Calculations on BaTbAgS3 [C2/m] with hybrid DFT (HSE06) (remark: 4f levels left out) yield a calculated least direct gap of 1.86 eV.